r2SCAN meta-GGA run on reduced-density amorphous InGaZnO4 (ρ = 4.75 g cm⁻³), O atom (bonded to 1 In and 2 Ga; 3.15 Å from the defect) at an O vacancy holding two H (charge +2; as one H on metal and a hydroxyl; the missing O was bonded to 1 In, 1 Ga and 1 Zn; nearest metals Ga at 1.8 Å, In at 2.1 Å, Zn at 2.6 Å, Ga at 3.1 Å and Zn at 3.8 Å) (remark: such values missed their lab check; a learned potential made the glass) finished: ¹⁷O quadrupole coupling C_Q (eQV_zz/h) = 3.64 MHz, ηQ = 0.72